DFT results

[r2SCAN] CaAl2ZrO6 [R32]: density = 4.755 g/cm³, mean distance to the nearest neighbour = 1.933 Å, lattice constant a = 5.207 Å, lattice constant c = 12.55 Å, mean distance from the Zr site to its 3 nearest neighbours = 2.059 Å